Calculated properties

* bare ruthenium(0001), reaction Ru(tmm)(CO)3 → C7H5O3Ru* + H* (by C-H scission; Ru(tmm)(CO)3 = tricarbonyl(trimethylenemethane)ruthenium) at a full inhibitor layer of thiophene (bound by thiophene → C4H4S*; 2.5 per nm²), less one molecule per cell,, 1.57 nm² supercell: r2SCAN+rVV10 Bader charge of the reacting Ru atom at the transition state 0.13 e, Bader charge of the reacting C atom at the transition state -0.32 e, Bader charge of the reacting H atom at the transition state -0.04 e